Simulation summary

Calculations on the reaction C2H2N3* + H2 → triazole + H* at a full inhibitor layer of 1,2,4-triazole (bound by triazole + NH2* → C2H2N3* + NH3; 3.4 per nm²) on a-Si3N4 surface bearing 4.3 NH2 groups and 4.3 NH groups per nm² (in-plane cell area 1.16 nm², pressure of the gas 10 Pa) with transition-state theory on r²SCAN+rVV10 (remark: this method missed its lab check on layers' densities and losses; its edge-sharing tetrahedra may be unusually reactive; one patch of a glass that a learned potential made; the slab has a lower form) yield an Arrhenius Ea of the reaction from the adsorbed state at 250 °C of 3.04 eV, a log10 of the prefactor of the reaction from the adsorbed state in s⁻¹ at 250 °C of 13.0, a log10 of the surface reaction rate constant relative to the adsorbed state, k in s⁻¹, T = 250 °C of -16.2 and a lg of the reactive collision probability at the surface at 250 °C of -29.7.
With harmonic transition-state theory on RPBE//rev-vdW-DF2, we obtain for the reaction WCl6* + SiH3* → WCl5* + SiH3Cl* on Si-terminated tetragonal WSi2(112) (remark: no saddle, as the path falls straight to the products) a log10 of the forward reaction rate per site in s⁻¹ at unit coverages and 200 °C of 7.9, a log10 of the forward reaction rate per site in s⁻¹ at unit coverages and 300 °C of 8.4, a log10 of the forward reaction rate per site in s⁻¹ at unit coverages and 400 °C of 8.7 and a log10 of the reverse rate constant in s⁻¹ at 300 °C, per site at unit coverages of 10.6.
Calculations on a substrate-free layer, 0.41 nm thick, parallel to the (111) plane of cubic NiAl (Pm-3m) (thickness 5 atomic layers, two Al-terminated surfaces, T = 300 K, I ∥ [10-1]) with RPBE on rescaled r²SCAN geometries (remark: not checked against measurements) yield a conductance per unit width in the ballistic limit (Fermi energy shifted by -0.2 eV) of 6.02 G₀/nm, a conductance per unit width in the ballistic limit (Fermi energy shifted by -0.1 eV) of 5.57 G₀/nm, a conductance per unit width in the ballistic limit (Fermi energy shifted by +0.1 eV) of 4.02 G₀/nm and a conductance per unit width in the ballistic limit (Fermi energy shifted by +0.2 eV) of 3.39 G₀/nm.
With HSE06 ΔSCF on r²SCAN geometries, we obtain for an O atom (neighbours Ga at 1.91 Å (which has 4 O), In at 2.14 Å (5 O), In at 2.14 Å (5 O); 2.58 Å from the defect) at an O vacancy (charge +2; the missing O was bonded to 3 In; nearest metals In at 2.1 Å, In at 2.2 Å, In at 2.6 Å, In at 2.7 Å and Zn at 3.6 Å) in non-crystalline In–Ga–Zn oxide with [In]:[Ga]:[Zn] = 3:1:2 (remark: not checked against measurements; a learned potential made the glass; without the cell's charged background, about 0.2 eV higher per unit of positive charge) a XPS chemical shift ΔEb of the O 1s level relative to its mean in the defect-free film of 0.74 eV.
With rev-vdW-DF2, we obtain for the band of the antisymmetric Hf-O stretch of O bonded to C and Hf (one mode per cell) at the reacting site after the step O-H* + Hf(OMe)4 → O-Hf(OMe)3* + MeOH on (101) surface of α-cristobalite SiO2 with 4.9 Q³ silanols/nm² (lateral cell size 1.6 nm²) (remark: the product may have lower forms) a mean internuclear distance r of the bonds taking part in the stretch of 1.994 angstrom.
Calculations on a Nb_Hf center in hafnon (HfSiO4) with r²SCAN with HSE06 band edges (remark: this method missed its lab check) yield a most positive stable charge of 1 e and a lower limit of the stable charge states of -1 e.
Calculations on ZnO (P63mc) at a doping level of 1.2×10²¹ cm⁻³ (2.78% substitution of Zn by Sb) (ordered neutral dopants, r2SCAN lattice parameters of the pristine host, site symmetry 3m, spin-orbit coupling neglected) with TASK on r²SCAN geometries (remark: the same calculation in HSE06 missed its lab check; another form is close in energy, and other methods may prefer it) yield a Fermi level relative to the valence band maximum of 3.130 eV, a blue shift of the absorption edge of 1.204 eV, an optical (conductivity) effective mass of electrons of 0.551 m₀ and a ħω_p of 1.72 eV.
Calculations on an O vacancy near the Si(001)/SiO2 boundary (model no. 2) (1.4 Å into the Si from interface 1, total charge 0, reaction: Si-Si + H2 → Si-H + H-Si) with RPBE (remark: one path at one site in one model; may include a change elsewhere in the stack; not checked against measurements) yield a saddle-point energy relative to the neutral site and H2 at infinite separation of 2.44 eV and a final-state energy, EFS, with the bare neutral site and H2 in the gas phase as the energy zero of 0.76 eV.